Relaxed structures from a DFT study of N on O's site near the interface of SiO2 on Si(001)

They can include metastable forms and reference structures, such as a clean host or a free molecule. Learned potentials proposed many of the starting structures, and made any amorphous part.

A periodic cell (H6NO85Si166, charge -1), relaxed in r2SCAN:
258
Lattice="12.1738 0 0 0 12.1738 0 -0.3008 0.1299 29.8115" pbc="T T T"
O 0.971 8.314 0.018
Si 9.514 11.286 0.016
O 5.986 6.065 0.122
O 3.813 1.383 0.247
Si 2.461 8.951 0.408
O 10.453 10.016 0.462
Si 2.263 0.917 0.56
Si 4.497 5.546 0.65
Si 11.728 7.672 0.647
Si 7.227 10.589 0.604
Si 5.301 1.912 0.715
Si 11.899 3.886 0.737
Si 7.478 6.613 0.688
Si 9.553 3.219 0.889
O 10.029 0.156 1.182
Si 2.326 10.977 1.697
Si 3.528 7.341 1.827
Si 6.142 0.053 1.909
Si 7.212 8.61 1.921
Si 10.907 9.431 1.929
Si 1.115 2.43 1.966
Si 8.43 4.935 2.033
Si 12.105 5.852 1.985
Si 4.828 3.73 2.085
Si 9.697 1.344 2.236
Si 4.193 11.562 3.142
Si 5.342 8.012 3.237
Si 0.512 10.418 3.171
Si 2.922 3.142 3.325
Si 1.768 6.64 3.26
Si 9.039 9.098 3.335
Si 7.808 0.688 3.433
Si 6.653 4.285 3.418
Si 10.251 5.551 3.39
Si 11.586 1.807 3.485
Si 1.128 8.552 4.547
Si 3.552 1.217 4.565
Si 5.999 6.183 4.645
Si 4.758 9.804 4.629
Si 10.882 3.696 4.719
Si 2.369 4.923 4.73
Si 8.442 10.964 4.674
Si -0.044 12.115 4.732
Si 7.211 2.479 4.792
Si 9.654 7.347 4.759
Si 1.785 0.612 6.025
Si 5.336 1.836 6.025
Si 4.209 5.532 6.044
Si 11.524 7.972 6.023
Si 2.935 9.158 5.975
Si 6.598 10.371 6.017
Si 9.065 3.076 6.09
Si 0.528 4.318 6.064
Si 7.806 6.738 6.064
Si 10.261 11.56 6.052
Si 9.671 1.231 7.406
Si 1.146 2.458 7.377
Si 4.778 3.678 7.388
Si 8.428 4.907 7.422
Si -0.07 6.145 7.405
Si 3.57 7.357 7.384
Si 7.207 8.562 7.415
Si 10.88 9.758 7.423
Si 2.361 10.967 7.387
Si 5.986 12.196 7.385
Si 7.822 0.641 8.741
Si 2.958 3.083 8.749
Si 11.495 1.862 8.751
Si 6.599 4.276 8.767
Si 10.27 5.527 8.758
Si 1.757 6.734 8.759
Si 5.39 7.942 8.775
Si 9.043 9.148 8.779
Si 0.531 10.397 8.763
Si 4.173 11.576 8.756
Si -0.075 0.056 10.125
Si 3.561 1.25 10.101
Si 7.231 2.462 10.122
Si 10.896 3.697 10.115
Si 2.373 4.904 10.121
Si 5.984 6.097 10.142
Si 9.636 7.309 10.145
Si 1.124 8.555 10.103
Si 4.785 9.769 10.126
Si 8.434 11.001 10.109
Si 1.745 0.665 11.491
Si 5.39 1.85 11.457
Si 9.06 3.107 11.475
Si 0.566 4.283 11.481
Si 4.168 5.5 11.531
Si 7.812 6.684 11.518
Si 11.477 7.931 11.467
Si 2.948 9.143 11.454
Si 6.609 10.4 11.473
Si 10.257 11.63 11.465
Si 9.678 1.302 12.831
Si -0.036 6.107 12.821
Si 7.185 8.553 12.802
Si 10.829 9.771 12.779
Si 2.332 10.966 12.78
Si 5.993 12.228 12.84
Si 1.185 2.489 12.902
Si 4.805 3.642 12.862
Si 8.442 4.87 12.928
Si 3.53 7.353 12.866
Si 8.988 9.201 14.134
Si 0.498 10.33 14.1
Si 4.138 11.557 14.148
Si 7.827 0.752 14.173
Si 11.494 1.91 14.222
Si 10.352 5.519 14.196
Si 5.37 7.984 14.181
Si 3.048 3.016 14.3
Si 6.577 4.23 14.294
Si 1.735 6.702 14.263
Si 8.366 11.071 15.45
Si -0.102 12.159 15.428
Si 5.974 6.169 15.507
Si 9.72 7.407 15.453
Si 3.588 1.106 15.645
Si 10.92 3.721 15.647
Si 2.504 4.897 15.616
Si 1.051 8.553 15.572
Si 4.773 9.788 15.57
Si 7.152 2.396 15.763
Si 7.941 6.596 16.668
Si 10.277 11.448 16.733
Si 1.768 0.11 16.823
Si 2.829 9.36 16.838
Si 6.442 10.931 16.798
Si 8.891 3.559 16.905
Si 0.678 4.335 16.937
Si 11.253 8.472 16.903
Si 5.539 1.054 17.013
Si 4.303 5.579 17.036
O 8.285 5.068 17.147
O 10.731 9.968 17.27
O 2.317 10.828 17.342
O 0.402 5.793 17.611
H 4.793 4.354 17.737
H 10.034 0.163 17.9
O 7.847 7.629 17.929
O 1.242 0.77 18.216
O 1.028 3.358 18.199
O 3.066 8.43 18.182
O 6.893 10.165 18.194
O 9.245 3.116 18.443
O 11.36 7.862 18.415
Si 4.142 7.307 18.675
Si 7.032 8.681 18.838
Si 11.714 6.357 18.856
O 10.364 5.494 18.984
O 5.536 8.084 18.977
Si 1.572 2.102 19.055
Si 4.599 1.356 19.207
O 3.185 2.194 19.226
Si 9.675 4.173 19.608
O 4.329 12.025 19.797
O 5.589 2.165 20.201
O 0.418 6.325 20.19
O 3.716 6.724 20.152
O 7.837 8.81 20.227
O 8.4 4.657 20.444
O 0.789 2.002 20.466
O 10.783 3.463 20.507
H 2.146 10.991 20.577
O 6.063 5.715 20.811
O 7.965 1.45 21.005
O 10.575 0.899 21.05
H 2.414 7.936 21.114
O 8.738 11.143 21.106
Si 3.466 11.397 21.05
Si 11.526 2.213 21.182
Si 4.707 6.368 21.412
Si 6.542 2.024 21.503
Si 7.268 4.924 21.543
Si 8.137 9.707 21.546
Si 9.106 0.459 21.596
Si 0.536 6.931 21.683
O 4.223 10.124 21.698
O 1.721 8.024 21.777
O 6.747 3.504 22.125
O 11.32 7.645 22.07
O 3.328 0.383 22.174
O 5.078 7.721 22.198
O 3.996 5.265 22.347
O 6.735 9.844 22.326
O 9.209 9.041 22.529
O 5.848 1.066 22.62
O 0.776 5.657 22.65
Si 5.25 9.278 22.608
O 11.736 2.619 22.731
O 7.767 5.839 22.78
O 9.038 0.607 23.192
Si 4.321 1.144 23.197
O 3.91 2.701 23.158
O 9.957 4.568 23.208
Si 10.397 8.235 23.248
Si 3.873 4.24 23.599
Si 10.972 3.492 23.867
Si 8.946 5.645 23.879
O 9.735 7.03 24.112
Si 1.062 5.287 24.191
O 11.302 9.134 24.246
O 4.992 9.435 24.202
O 2.446 4.486 24.3
O 11.192 0.213 24.544
Si 9.749 0.945 24.602
O 4.195 0.449 24.657
O -0.103 4.298 24.738
O 5.038 4.52 24.691
O 10.065 2.526 24.774
O 1.631 12.035 24.949
O 1.116 6.646 25.044
O 4.806 7.061 25.14
O 8.373 5.107 25.278
Si 5.441 8.515 25.471
O 7.059 8.489 25.632
Si 0.164 12.16 25.645
Si 3.033 12.28 25.738
O 8.792 0.484 25.765
Si 4.942 5.63 25.872
Si 11.166 9.373 25.861
O 9.571 9.411 26.075
O -0.216 10.722 26.32
Si 1.096 7.362 26.494
O 2.244 8.5 26.504
O 0.288 1.326 26.592
Si 8.065 9.296 26.648
O 2.887 1.391 26.724
O 11.842 8.115 26.656
O 3.253 10.994 26.687
Si 7.741 5.066 26.763
O 3.663 5.261 26.77
O 6.274 5.746 26.765
O 7.415 10.752 26.828
O 4.793 8.983 26.883
O 7.445 3.552 27.205
Si 3.294 9.48 27.245
Si 8.27 12.113 27.212
Si 1.542 1.924 27.469
O 1.75 3.546 27.626
O 1.371 6.196 27.607
O 7.151 1.026 27.727
Si 2.473 5.003 27.823
O 8.733 5.865 27.768
O 8.18 8.461 28.03
N 9.463 11.853 28.29
Si 7.249 2.476 28.395
Si 8.745 7.148 28.796
O 2.992 9.399 28.837
O 1.279 1.21 28.9
H -0.154 4.261 29.147
H 6.06 10.482 29.228
O 5.869 2.638 29.261
O 3.167 5.154 29.283
O 10.277 7.389 29.336
O 8.523 2.748 29.359

A periodic cell (H6NO85Si166, net moment 1 μB), relaxed in r2SCAN:
258
Lattice="12.1738 0 0 0 12.1738 0 -0.3008 0.1299 29.8115" pbc="T T T"
O 5.971 6.102 0.067
O 3.796 1.431 0.217
Si 7.094 10.68 0.254
Si 2.466 8.954 0.386
O 10.756 10.253 0.431
Si 9.579 11.344 0.458
Si 2.261 0.935 0.567
Si 4.489 5.578 0.613
Si 7.456 6.663 0.632
Si 11.732 7.696 0.575
Si 5.275 1.983 0.677
Si 11.904 3.918 0.668
Si 9.532 3.316 0.802
O 10.289 0.517 0.955
Si 7.248 8.726 1.743
Si 2.37 10.991 1.671
Si 6.188 0.108 1.776
Si 3.539 7.369 1.8
Si 1.128 2.483 1.935
Si 12.112 5.882 1.919
Si 11.047 9.468 1.904
Si 8.424 5.004 1.972
Si 4.836 3.784 2.062
Si 9.787 1.514 2.201
Si 5.395 8.082 3.142
Si 4.258 11.585 3.076
Si 1.778 6.664 3.222
Si 9.08 9.181 3.192
Si 0.601 10.438 3.189
Si 7.889 0.698 3.298
Si 2.94 3.182 3.297
Si 10.265 5.582 3.334
Si 6.678 4.319 3.373
Si 11.645 1.878 3.493
Si 3.598 1.244 4.509
Si 1.177 8.563 4.545
Si 6.043 6.24 4.577
Si 4.809 9.837 4.579
Si 8.488 11.001 4.597
Si 7.265 2.484 4.701
Si 10.914 3.757 4.708
Si 2.391 4.958 4.702
Si 9.671 7.413 4.661
Si -0.009 12.152 4.707
Si 2.993 9.182 5.947
Si 1.834 0.638 5.987
Si 5.39 1.86 5.963
Si 9.089 3.099 6.044
Si 4.25 5.58 5.989
Si 7.846 6.785 6.004
Si 11.536 8.003 5.976
Si 6.648 10.404 5.964
Si 10.29 11.589 6.012
Si 0.562 4.36 6.051
Si 6.026 0.05 7.341
Si 1.186 2.485 7.344
Si 4.825 3.711 7.327
Si 9.701 1.26 7.371
Si 8.457 4.942 7.37
Si -0.048 6.186 7.379
Si 3.616 7.384 7.36
Si 7.246 8.595 7.375
Si 10.907 9.786 7.388
Si 2.4 10.991 7.355
Si 7.855 0.665 8.712
Si 11.531 1.881 8.718
Si 3.006 3.109 8.707
Si 6.634 4.307 8.727
Si 10.296 5.547 8.727
Si 1.79 6.765 8.729
Si 5.434 7.97 8.749
Si 0.565 10.417 8.731
Si 4.214 11.6 8.724
Si 9.076 9.172 8.752
Si -0.045 0.075 10.098
Si 3.599 1.273 10.072
Si 7.262 2.489 10.091
Si 10.927 3.715 10.086
Si 2.406 4.925 10.089
Si 6.021 6.119 10.118
Si 9.666 7.329 10.12
Si 1.157 8.578 10.084
Si 4.818 9.792 10.104
Si 8.463 11.023 10.087
Si 5.424 1.872 11.437
Si 11.509 7.946 11.449
Si 2.982 9.159 11.442
Si 10.288 11.646 11.446
Si 1.778 0.681 11.465
Si 9.092 3.121 11.453
Si 0.599 4.297 11.457
Si 4.199 5.519 11.509
Si 7.847 6.698 11.502
Si 6.639 10.422 11.457
Si 6.023 0.076 12.829
Si 9.703 1.315 12.819
Si 4.832 3.661 12.849
Si -0.005 6.118 12.806
Si 7.213 8.569 12.782
Si 10.858 9.786 12.765
Si 2.358 10.982 12.768
Si 1.213 2.5 12.883
Si 8.478 4.879 12.914
Si 3.558 7.361 12.86
Si 9.012 9.216 14.119
Si 0.525 10.335 14.097
Si 4.163 11.576 14.136
Si 7.855 0.767 14.174
Si 11.523 1.912 14.211
Si 10.388 5.52 14.192
Si 5.405 7.993 14.172
Si 3.071 3.029 14.29
Si 6.61 4.24 14.282
Si 1.759 6.701 14.264
Si 9.735 7.413 15.434
Si 8.389 11.079 15.45
Si -0.08 12.163 15.43
Si 6.012 6.175 15.502
Si 3.604 1.119 15.642
Si 10.959 3.716 15.649
Si 2.516 4.89 15.632
Si 1.068 8.55 15.574
Si 4.795 9.8 15.551
Si 7.175 2.413 15.771
Si 7.974 6.603 16.68
Si 10.304 11.434 16.738
Si 1.787 0.121 16.833
Si 2.853 9.368 16.824
Si 6.455 10.943 16.794
Si 8.931 3.567 16.909
Si 11.259 8.449 16.904
Si 5.544 1.069 17.027
Si 0.706 4.298 16.988
Si 4.333 5.585 17.02
O 8.358 5.086 17.174
O 10.762 9.953 17.274
O 2.345 10.836 17.331
O 0.404 5.756 17.649
H 4.824 4.365 17.732
H 10.063 0.143 17.91
O 7.867 7.639 17.939
O 1.271 0.758 18.243
O 3.095 8.441 18.17
O 6.894 10.168 18.188
O 1.046 3.338 18.275
O 9.296 3.085 18.434
O 11.31 7.804 18.406
Si 4.161 7.307 18.661
Si 7.042 8.691 18.843
Si 11.728 6.33 18.896
O 5.553 8.078 18.998
Si 1.563 2.066 19.135
O 10.432 5.412 19.138
Si 4.608 1.331 19.249
O 3.18 2.156 19.352
Si 9.68 4.083 19.663
O 4.338 11.988 19.811
O 3.702 6.693 20.113
O 5.668 2.076 20.23
O 0.486 6.393 20.198
O 7.844 8.851 20.234
O 8.349 4.559 20.42
O 0.726 1.916 20.523
H 2.115 10.988 20.539
O 10.684 3.296 20.62
O 6.035 5.691 20.803
Si 3.442 11.351 21.031
H 2.389 8.031 21.188
O 8.021 1.461 21.299
Si 11.505 2.121 21.337
O 8.684 11.129 21.348
O 10.565 0.794 21.432
Si 4.656 6.312 21.386
Si 7.242 4.899 21.524
Si 6.538 2.015 21.596
Si 8.084 9.657 21.617
O 4.155 10.035 21.646
Si 0.543 6.931 21.716
Si 9.067 0.402 21.936
O 1.806 7.912 21.943
O 11.345 7.723 22.029
O 3.314 0.296 22.198
O 6.672 3.523 22.169
O 5.011 7.645 22.213
O 3.936 5.191 22.298
O 6.659 9.758 22.355
O 9.125 8.925 22.593
Si 5.165 9.206 22.587
O 5.809 1.063 22.693
O 0.621 5.638 22.687
O 7.814 5.84 22.713
O 11.779 2.597 22.863
Si 4.27 1.104 23.215
O 3.806 2.644 23.155
Si 10.396 8.193 23.237
O 9.881 4.401 23.276
O 8.895 0.464 23.566
Si 3.793 4.194 23.567
Si 8.948 5.594 23.843
Si 10.941 3.408 23.992
O 9.837 6.92 24.077
Si 0.981 5.264 24.212
O 4.884 9.396 24.18
O 2.368 4.462 24.266
O 11.255 9.118 24.261
O 11.189 0.14 24.607
O 4.175 0.421 24.683
O 4.962 4.465 24.665
O -0.172 4.298 24.834
Si 9.759 0.84 24.891
O 10.066 2.434 24.949
O 1.631 11.942 24.998
O 1.094 6.63 25.052
O 4.733 7.005 25.079
O 8.296 5.146 25.236
Si 5.369 8.453 25.41
O 7.003 8.434 25.533
Si 0.175 12.086 25.69
Si 4.877 5.587 25.832
Si 3.035 12.236 25.769
Si 11.126 9.332 25.871
O 9.524 9.418 26.098
O 9.159 0.344 26.329
O -0.263 10.671 26.392
Si 1.058 7.335 26.502
O 2.191 8.492 26.528
Si 7.981 9.253 26.546
O 0.277 1.264 26.622
O 7.307 10.732 26.64
O 2.872 1.35 26.747
Si 7.696 5.13 26.721
O 3.608 5.231 26.745
O 6.203 5.747 26.735
O 11.788 8.069 26.661
O 3.293 10.96 26.718
O 4.772 8.901 26.85
O 7.462 3.617 27.193
Si 3.292 9.435 27.241
Si 7.973 12.021 27.363
Si 1.531 1.893 27.486
O 7.026 1.133 27.571
O 1.728 3.513 27.634
O 1.329 6.168 27.614
O 8.706 5.947 27.695
Si 2.439 4.98 27.819
O 8.06 8.499 27.974
Si 7.193 2.545 28.352
Si 8.697 7.209 28.744
O 3.036 9.37 28.837
O 1.25 1.183 28.916
N 8.187 11.447 29.004
H -0.135 4.285 29.083
H 5.751 10.489 29.055
O 5.816 2.714 29.2
O 8.477 2.687 29.337
O 3.152 5.152 29.267
O 10.224 7.52 29.281
O 0.679 8.461 29.761

A periodic cell (H6NO85Si166, net moment 1 μB), relaxed in r2SCAN:
258
Lattice="12.1738 0 0 0 12.1738 0 -0.3008 0.1299 29.8115" pbc="T T T"
O 0.969 8.315 0.025
Si 9.524 11.279 0.011
O 5.985 6.062 0.121
O 3.815 1.389 0.256
Si 2.462 8.953 0.391
Si 2.264 0.929 0.544
O 10.453 9.997 0.46
Si 4.494 5.547 0.632
Si 11.723 7.669 0.632
Si 7.232 10.591 0.591
Si 5.308 1.916 0.701
Si 11.892 3.894 0.724
Si 7.481 6.613 0.676
Si 9.546 3.214 0.881
O 10.046 0.135 1.19
Si 2.329 10.982 1.705
Si 3.531 7.343 1.831
Si 6.147 0.051 1.906
Si 7.21 8.612 1.914
Si 10.901 9.431 1.934
Si 1.109 2.444 1.968
Si 8.428 4.933 2.028
Si 12.105 5.852 1.998
Si 4.829 3.734 2.086
Si 9.701 1.336 2.226
Si 4.199 11.562 3.137
Si 5.346 8.01 3.233
Si 0.516 10.409 3.166
Si 2.927 3.138 3.319
Si 1.771 6.641 3.256
Si 9.035 9.088 3.331
Si 7.812 0.684 3.427
Si 6.655 4.283 3.416
Si 10.246 5.546 3.39
Si 11.582 1.807 3.481
Si 3.56 1.213 4.571
Si 5.998 6.179 4.648
Si 1.135 8.551 4.558
Si 4.763 9.802 4.631
Si 10.883 3.692 4.726
Si 2.367 4.916 4.733
Si 8.447 10.962 4.675
Si -0.042 12.113 4.729
Si 7.216 2.473 4.791
Si 9.653 7.343 4.763
Si 1.788 0.607 6.022
Si 5.342 1.836 6.027
Si 4.208 5.527 6.043
Si 11.525 7.969 6.023
Si 2.942 9.158 5.978
Si 6.603 10.368 6.015
Si 9.064 3.073 6.092
Si 0.529 4.316 6.066
Si 7.807 6.734 6.066
Si 10.265 11.558 6.05
Si 9.674 1.229 7.41
Si 1.149 2.454 7.378
Si 4.78 3.674 7.392
Si 8.429 4.904 7.427
Si -0.068 6.144 7.41
Si 3.573 7.354 7.387
Si 7.209 8.56 7.418
Si 10.884 9.757 7.425
Si 2.366 10.966 7.391
Si 5.992 12.195 7.388
Si 7.826 0.638 8.743
Si 2.961 3.077 8.749
Si 11.498 1.859 8.752
Si 6.602 4.273 8.77
Si 10.273 5.523 8.759
Si 1.76 6.731 8.76
Si 5.394 7.938 8.776
Si 9.047 9.146 8.778
Si 0.535 10.395 8.764
Si 4.178 11.576 8.757
Si -0.07 0.054 10.126
Si 3.566 1.247 10.104
Si 7.235 2.459 10.125
Si 10.9 3.694 10.117
Si 2.375 4.9 10.121
Si 5.988 6.094 10.144
Si 9.639 7.307 10.145
Si 1.128 8.553 10.104
Si 4.789 9.767 10.126
Si 8.439 10.998 10.111
Si 1.749 0.663 11.492
Si 5.394 1.847 11.459
Si 9.064 3.104 11.476
Si 0.57 4.279 11.482
Si 4.172 5.495 11.531
Si 7.817 6.681 11.519
Si 11.482 7.928 11.466
Si 2.952 9.141 11.454
Si 6.613 10.397 11.473
Si 10.262 11.629 11.465
Si 9.682 1.299 12.832
Si -0.032 6.104 12.819
Si 7.189 8.55 12.8
Si 10.834 9.768 12.776
Si 2.337 10.964 12.78
Si 5.998 12.225 12.841
Si 1.19 2.486 12.902
Si 4.809 3.639 12.863
Si 8.446 4.867 12.928
Si 3.534 7.349 12.864
Si 8.992 9.2 14.133
Si 0.501 10.327 14.1
Si 4.142 11.555 14.147
Si 7.831 0.75 14.172
Si 11.498 1.907 14.221
Si 10.357 5.515 14.196
Si 5.374 7.981 14.181
Si 3.052 3.013 14.301
Si 6.581 4.228 14.294
Si 1.739 6.698 14.262
Si 9.724 7.404 15.448
Si 8.37 11.068 15.448
Si -0.099 12.158 15.426
Si 5.977 6.166 15.506
Si 3.593 1.103 15.644
Si 10.925 3.718 15.646
Si 2.509 4.894 15.615
Si 1.054 8.549 15.568
Si 4.777 9.786 15.567
Si 7.155 2.393 15.762
Si 7.946 6.595 16.668
Si 10.281 11.447 16.733
Si 1.772 0.107 16.822
Si 2.831 9.356 16.837
Si 6.446 10.93 16.798
Si 8.895 3.556 16.904
Si 0.682 4.333 16.937
Si 11.255 8.469 16.903
Si 5.543 1.052 17.014
Si 4.308 5.575 17.036
O 8.289 5.065 17.138
O 10.736 9.966 17.263
O 2.32 10.824 17.335
O 0.407 5.793 17.604
H 4.798 4.345 17.729
H 10.036 0.162 17.899
O 7.852 7.629 17.924
O 1.246 0.769 18.212
O 1.03 3.355 18.196
O 3.067 8.423 18.176
O 6.897 10.162 18.19
O 9.247 3.112 18.44
O 11.36 7.857 18.411
Si 4.145 7.304 18.675
Si 7.036 8.679 18.836
Si 11.718 6.353 18.853
O 10.37 5.486 18.974
O 5.54 8.082 18.967
Si 1.575 2.1 19.055
Si 4.601 1.356 19.209
O 3.188 2.195 19.22
Si 9.679 4.168 19.606
O 4.33 12.024 19.792
O 3.719 6.722 20.15
O 5.593 2.165 20.198
O 0.424 6.322 20.184
O 7.839 8.808 20.224
O 8.403 4.657 20.436
O 0.793 1.998 20.464
O 10.787 3.458 20.504
H 2.147 10.992 20.573
O 6.065 5.715 20.806
O 7.971 1.452 21.001
Si 3.467 11.395 21.047
O 10.578 0.895 21.05
H 2.417 7.94 21.115
O 8.736 11.143 21.101
Si 11.53 2.208 21.181
Si 4.711 6.365 21.41
Si 6.548 2.026 21.5
Si 7.272 4.925 21.536
Si 8.139 9.707 21.543
Si 9.108 0.457 21.591
Si 0.541 6.929 21.679
O 4.226 10.121 21.692
O 1.722 8.024 21.776
O 6.751 3.506 22.122
O 11.323 7.638 22.064
O 3.334 0.38 22.172
O 5.079 7.719 22.197
O 3.999 5.262 22.345
O 6.738 9.84 22.325
O 9.215 9.042 22.525
O 5.854 1.067 22.617
O 0.783 5.654 22.644
Si 5.252 9.276 22.602
O 11.741 2.616 22.729
O 7.772 5.841 22.772
O 9.036 0.604 23.19
Si 4.327 1.143 23.192
O 3.912 2.699 23.157
O 9.964 4.569 23.202
Si 10.402 8.234 23.24
Si 3.876 4.238 23.595
Si 10.977 3.492 23.862
Si 8.952 5.647 23.868
O 9.738 7.032 24.109
Si 1.066 5.284 24.184
O 11.308 9.132 24.24
O 4.993 9.435 24.198
O 2.453 4.487 24.303
O 11.193 0.211 24.537
Si 9.752 0.946 24.595
O 4.202 0.449 24.654
O -0.098 4.296 24.735
O 5.043 4.517 24.689
O 10.067 2.527 24.77
O 1.635 12.038 24.944
O 1.119 6.643 25.039
O 4.809 7.06 25.141
O 8.378 5.108 25.269
Si 5.444 8.516 25.464
O 7.061 8.487 25.629
Si 0.166 12.159 25.634
Si 3.037 12.283 25.73
O 8.801 0.487 25.766
Si 4.947 5.628 25.867
Si 11.171 9.374 25.852
O 9.577 9.412 26.072
O -0.212 10.722 26.314
Si 1.097 7.363 26.483
O 2.246 8.502 26.499
O 0.287 1.325 26.586
Si 8.07 9.293 26.637
O 2.889 1.393 26.72
Si 7.745 5.059 26.748
O 11.845 8.118 26.654
O 3.253 11 26.688
O 3.671 5.261 26.772
O 6.278 5.74 26.765
O 7.424 10.748 26.832
O 4.797 8.986 26.879
O 7.452 3.543 27.191
Si 3.297 9.484 27.231
Si 8.279 12.11 27.206
Si 1.542 1.929 27.451
O 1.746 3.549 27.621
O 1.373 6.202 27.605
O 7.155 1.016 27.731
Si 2.472 5.006 27.811
O 8.736 5.852 27.765
O 8.187 8.457 28.024
N 9.471 11.855 28.29
Si 7.253 2.473 28.379
Si 8.744 7.14 28.779
O 2.992 9.401 28.83
O 1.281 1.222 28.894
H -0.147 4.267 29.139
H 6.063 10.483 29.217
O 5.872 2.64 29.252
O 3.159 5.153 29.281
O 10.277 7.376 29.333
O 8.521 2.748 29.352
